Task: estimate the r2SCAN+rVV10 result for polar Pca2₁ HfO2 containing Y on 6.25% of cation sites together with compensating O-site vacancies on 1.56% of O sites (in-plane lattice fixed to the polar phase's (111) plane at +1% biaxial strain, most stable orientation of this phase, one Hf30Y2O63 special quasirandom structure).
Answer: effective number of nearest neighbors of Y 6.4, mean bond length at Y sites 2.263 angstrom, effective number of nearest neighbors of Hf 6.6, mean bond length at Hf sites 2.135 angstrom, effective number of nearest neighbors of O 3.4 and mean bond length at O sites 2.139 angstrom